Computed values

W$_{3}$MoC$_{4}$ in P$\bar{6}$m2, No. 187 by r2SCAN → magnetic moment 0.0 μB per atom
Pb4Bi5Te5 in Imm2 by r2SCAN+rVV10 → magnetic moment 0.0 μB per atom
Se$_{2}$S$_{7}$ in P3$_{1}$21, No. 152 by r2SCAN+rVV10 → magnetic moment 0.0 μB per atom
Nb3O7F in Cmmm by r2SCAN+rVV10 → magnetic moment 0.0 μB per atom
HgSnAs$_{2}$ in P$\bar{4}$m2, No. 115 by r2SCAN+rVV10 → magnetic moment 0.0 μB per atom
Bi$_{2}$Mg$_{3}$O$_{6}$(OH)$_{4}$ in Cm, No. 8 by r2SCAN+rVV10 → magnetic moment 0.0 μB per atom
Zn4PS2Br in Pc by r2SCAN → magnetic moment 0.0 μB per atom
LiPr$_{2}$TaO$_{6}$ in P2$_{1}$/c, No. 14 by r2SCAN (remark: 4f moments left out) → magnetic moment 0.0 μB per atom
CeRh$_{2}$As in Pnma, No. 62 by r2SCAN (remark: the magnetic order is undecided) → magnetic moment 0.1 μB per atom
Y$_{2}$Mo$_{3}$N$_{6}$ in P6$_{3}$/mcm, No. 193 by r2SCANh → magnetic moment 0.0 μB per atom
Fe$_{2}$Al in P$\bar{3}$m1, No. 164 by r2SCAN → magnetic moment 1.6 μB per atom
BiInTe$_{2}$ in R$\bar{3}$m, No. 166 by r2SCAN+rVV10 → magnetic moment 0.0 μB per atom